Computed values

TPSS gives PtCu4Al2 intermetallic in R3m (+1.6% uniaxial strain along [0001]) a mean density of states in a window of roughly ±0.2 eV centred on E_F of 0.333 states/eV per atom.
DFT (LDA) gives a freestanding sheet of TiSSe (on the lattice of MoSSe) a mean density of states in a window of roughly ±0.2 eV centred on E_F of 0.382 states/eV per atom.